According to Stillinger-Weber (force field), orthorhombic Zn5STe4 [Imm2] has a Voigt–Reuss–Hill shear modulus of 26.55 GPa, a VRH Young's modulus of 70.64 GPa, a VRH Poisson's ratio of 0.331, a polycrystalline longitudinal elastic wave velocity vl of 4.391 km/s, a transverse elastic wave velocity in the polycrystal of 2.209 km/s and an elastic Debye temperature θD of 247.3 K. According to GGA-PBEsol, Ba2Mn2O5 [P4/mmm] (remark: not the ground state) has an electronic DOS in a window of about ±0.2 eV centered on the Fermi energy of 0.243 states/eV per atom, a spin polarization near EF of 52.35 % and a largest local spin magnetic moment μ_spin of 3.109 μB.